First-principles data

amorphous multicomponent oxide with In, Ga and Zn cations in a mole ratio of 5:1:6, O atom (bonded to 4 Zn; 3.75 Å from the defect) at interstitial H (charge +1; as a hydroxyl; nearest metals Zn at 2.5 Å, In at 2.6 Å, In at 2.7 Å, In at 3.1 Å and Ga at 3.2 Å); LAK on r2SCAN geometries (remark: such values missed their lab check; a learned potential made the glass); quadrupole coupling C_Q of ¹⁷O: -2.82 MHz
rearranged bare monoclinic HfO2(001) after adsorption of 2.8 HBr/nm², cell area 1.05 nm²; r2SCAN+rVV10 (remark: from a provisional projection); mean Br-Hf ICOHP (added Br bonded to 2 Hf): -2.91 eV; mean Br-Hf bond order ICOBI (added Br bonded to 2 Hf): 0.48
perovskite (SrTiO3)_8 containing 2 Sr-site Y and 2 Ti-site Al, single stress-free SQS cell, P1; r2SCAN+rVV10 (remark: not checked against measurements); effective coordination number of Sr: 10.2; largest displacement of Sr from its ideal site: 0.14 Å; mean bond length of Ti: 1.946 Å; shortest bond of Ti: 1.846 Å; effective coordination number of Ti: 5.9; largest displacement of Ti from its ideal site: 0.09 Å
CH3-functionalized a-SiO2 with 4.1 Si-CH3 sites per nm², F atom (bonded to C of the surface) of reacted XeF2 (split into Xe (with no bond to the surface), CH3F (with CH3 from the slab, with no bond to the surface) and F (on Si)), adsorbed at a surface density of 0.69 × 10¹⁴ per cm²; PBEsol ΔSCF on r2SCAN+rVV10 geometries (remark: its lab check passed, but had no case like this; one small patch, and a learned potential made the glass; other products may be lower); core-level F 1s binding energy (from the vacuum level of the adsorbate-free surface, calibrated to one measured line): 691.39 eV
IrOF2⁺ + F + 2e⁻ channel in electron ionization of gaseous IrOF3; B2GP-PLYP-D3(BJ)//ωB97X-D3(BJ) (remark: not checked against measurements); thermochemical threshold energy at 0 K: 13.27 eV
reaction Ru(C2H5)Cp(CO)* → Ru(C2H5)(Cp)* + CO* on Ru(10-11); harmonic transition-state theory on r2SCAN+rVV10//rev-vdW-DF2 (remark: the same calculation in rev-vdW-DF2 missed its lab check on barriers; the barrier may be far too high, as the path may not begin at the reactant's lowest pose; the path may not begin at the reactant's pose); log10 of the backward rate constant in s⁻¹ (300 °C, per site at unit coverages): 3.6
amorphous multicomponent oxide with In, Ga and Zn cations in a mole ratio of 2:2:1, In atom (bonded to 5 O at 2.12 to 2.26 Å), quenched structure 2, no defects; r2SCAN (remark: such values missed their lab check, which had only other elements; a learned potential made the glass); quadrupole coupling C_Q of ¹¹⁵In: 231 MHz; field-gradient asymmetry η: 0.07
Hf0.5Zr0.5O2 in the antipolar Pbca structure with a cation-site Ti doping level of 6.25%, in-plane cell vectors of the polar phase's (001) plane scaled by -1% biaxial strain, own orientation of lowest energy, one special quasi-random Hf15Zr15Ti2O64 cell; r2SCAN+rVV10 (remark: not checked against measurements); calculated band gap (counting any defect levels): 3.43 eV
GaInO4Zn in P2/m, complex formed by a H interstitial and the Zn vacancy (H(i)–V(Zn)), Ga and Zn ordered in rows, charge -1, Cs symmetry, local vibrational mode: the highest of 3, mainly a stretch of O-H; r2SCAN; harmonic wavenumber: 3530 cm-1; harmonic wavenumber (D in place of the defect's H): 2570 cm-1; harmonic wavenumber (¹⁸O in place of ¹⁶O at an O 0.98 Å from the defect's H): 3518 cm-1
interstitial fluorine in amorphous indium gallium zinc oxide (In:Ga:Zn = 3:1:2), defect charge -1, fluoride anion with one Zn–F bond of 1.96 Å and two In–F bonds of 2.20 and 2.54 Å; r2SCAN (remark: a learned potential made the glass); highest harmonic wavenumber of the defect's atoms, with the host held: 401 cm-1; Bader charge of that F: -0.81 e
I⁺ + Sb + 2e⁻ channel in the electron ionization of gas-phase SbI; PBE0-D3(BJ)//ωB97X-D3(BJ) (remark: not checked against measurements); thermochemical threshold energy at 0 K: 12.55 eV
a bilayer of MoSSe (S-Mo-Se from the bottom) on MoSSe (Se-Mo-S from the bottom) in AbA BcB stacking, sites lettered from the bottom, anions in capitals, doped by two symmetric gates, carriers at 300 K, atoms held fixed, steps are vacuum above minus below, each extrapolated to the plane midway between the outermost atoms; rev-vdW-DF2 (remark: the same calculation in r2SCAN+rVV10 missed its lab check); electrostatic potential step with 3×10¹³ electrons per cm²: -28.0 mV
titanium-doped HfO2 in the polar Pca2_1 phase, Ti on 6.25% of cation sites, (001) film, +2% biaxial strain, one Hf30Ti2O64 SQS; r2SCAN (remark: not checked against measurements); lattice constant a: 5.347 Å; lattice constant b: 5.111 Å; lattice constant c: 5.002 Å
aqueous [Ni(C5HF6O2)(H2O)4]⁺, octahedral, triplet, ligand bound by 2 carbonyl O; ligand, in any protonation state: hexafluoroacetylacetonate; B3LYP-D4/C-PCM with no outer waters; highest harmonic wavenumber: 3822 cm-1
dissociation of adsorbed COH into adsorbed CO and H on Mo/N-terminated β-Mo2N(001); RPBE//rev-vdW-DF2; activation barrier from the adsorbed reactant: 0.93 eV
freestanding corundum-type Al2O3 (α phase, R-3c) nanosheet with (0001) faces and a thickness of 8 cation layers, hkl for a 4.8 × 4.8 × 13.0 Å cell, adsorbate-free, in-plane cell optimized, areas quoted as cleaved; r2SCAN+rVV10 (remark: not checked against measurements); mean bond length of O bound to 3 cations (at the surface): 1.80 Å; mean Bader charge of O bound to 3 cations (at the surface): -1.65 e